We ran PBE+U on Au2CoO4Si in Pc, no. 7 and found that its net moment is 0.4 μB/atom.

We ran DFT (r2SCAN) on As3FeO9Rb in P-6c2, no. 188 and found that its net moment is 0.0 μB/atom.

We ran DFT-PBEsol on BiMn2O6Sc in R3, no. 146 (+1.2% [0001] uniaxial strain) and found that its net moment is 0.8 μB/atom.

We ran hybrid DFT (HSE06) on NaCoF3 in Cmcm and found that its net moment is 0.6 μB/atom.

When AlCuO12Sb4 in P2/m, no. 10 is calculated with DFT-PBE, the net moment is 0.0 μB/atom.

We ran DFT (r2SCAN) on Co3PtSi4 in Amm2, no. 38 ((010)-plane biaxial strain: +1.5%) and found that its net moment is 0.2 μB/atom.

When a sheet of CrPSe4 is calculated with DFT-PBE, the net moment is 0.5 μB/atom.

We ran DFT (r2SCAN) on AgO4TlV in Pnma, no. 62 and found that its net moment is 0.0 μB/atom.

We ran DFT (LDA) on Au3Pd2Pt2Rh in P2/m, no. 10 ((001)-plane biaxial strain: -1%) (remark: doubtful) and found that its net moment is 0.0 μB/atom.

When CsLiMn3O6 in C2, no. 5 is calculated with r2SCAN+rVV10, the net moment is 0.3 μB/atom.

Experimentally, FeCr2S4 (Fd-3m) has a saturation moment per atom of 0.214 μB (spinel). When spinel FeCr2S4 in Fd-3m is calculated with rev-vdW-DF2, the net moment is 0.3 μB/atom.

We ran DFT (r2SCAN) on F6NaNiTl2 in Fm-3m, no. 225 and found that its net moment is 0.3 μB/atom.

When Co2Pd in P4/mmm, no. 123 is calculated with WC, the net moment is 1.4 μB/atom.

We ran PW91 on CuF4Ga in Cmmm, no. 65 (lattice parameters set to CuInF4 values) and found that its net moment is 0.0 μB/atom.

We ran DFT-PBE on Cr3O8W in Pm, no. 6 ((001)-plane biaxial strain: -1.5%) (remark: doubtful: the k-mesh, or the interpolation on it, may be too coarse) and found that its net moment is 0.6 μB/atom.

We ran PBE+U on F4MnO4V3 in Ama2, no. 40 and found that its net moment is 0.8 μB/atom.

We ran DFT-PBE on HNi2 in R-3m, no. 166 (-0.5% [0001] uniaxial strain) and found that its net moment is 0.1 μB/atom.

We ran DFT-PBEsol on Co5Ir3 in Fmm2, no. 42 ((100)-plane biaxial strain: -1.2%) (remark: doubtful) and found that its net moment is 1.0 μB/atom.

We ran DFT (r2SCAN) on Mn2O8Pb3 in C2, no. 5 and found that its net moment is 0.3 μB/atom.

We ran DFT (r2SCAN) on F6HgMnRb2 in I4/mmm, no. 139 and found that its net moment is 0.0 μB/atom.

When BaF4Mn in Cmc2_1, no. 36 (alternating spin-up and spin-down (001) planes) is calculated with DFT-PBE, the net moment is 0.0 μB/atom.

When Gd2PSe in R-3m, no. 166 ((0001)-plane biaxial strain: +1%) is calculated with DFT-PBE, the net moment is 0.0 μB/atom.

When HfO6TaTi in Imm2, no. 44 is calculated with hybrid DFT (HSE06), the net moment is 0.1 μB/atom.

We ran DFT-PBE on FeLiO2 in I4_1/amd, no. 141 and found that its net moment is 0.0 μB/atom.

When MnSe in F-43m, no. 216 (alternating spin-up and spin-down (111) planes) is calculated with DFT-PBE, the net moment is 0.0 μB/atom.

We ran BLYP on CuMnSb in I-4m2, no. 119 (+3% [110] uniaxial strain) and found that its net moment is 0.0 μB/atom.

When CoFe2Ni2Pt3 in Cmmm, no. 65 is calculated with DFT (r2SCAN), the net moment is 1.4 μB/atom.

We ran DFT-PBEsol on AuMn2NiSb2 in R3m, no. 160 and found that its net moment is 1.5 μB/atom.

When BiMnS3 in C2/m, no. 12 is calculated with DFT (LDA), the net moment is 0.0 μB/atom.

We ran DFT-PBEsol on Co4AlSi in P-6m2 and found that its net moment is 0.0 μB/atom.

When MnTe in P6_3/mmc, no. 194 is calculated with DFT-PBEsol (remark: not the ground state; doubtful), the net moment is 1.7 μB/atom.

We ran DFT (r2SCAN) on Bi2Ti2V2O11 in P1 and found that its net moment is 0.1 μB/atom.